Computed values

Within HSE, a vacant O site near the interface of orthorhombic-phase HfO2(100) on amorphous SiO2 (site 0.3 Å inside orthorhombic HfO2, counted from interface 2, coordinated to 2 Hf and 1 Si) (remark: one site in one model; this method missed its lab check) is found to have a transition level above valence band of orthorhombic HfO2 (0/-1) of 5.20 eV, a transition level below conduction band of orthorhombic HfO2 (0/-1) of 0.83 eV, a transition level above valence band of amorphous SiO2 (0/-1) of 5.62 eV, a transition level below conduction band of amorphous SiO2 (0/-1) of 1.85 eV, a transition level above valence band of orthorhombic HfO2 (-1/-2) of 5.53 eV and a transition level below conduction band of orthorhombic HfO2 (-1/-2) of 0.50 eV.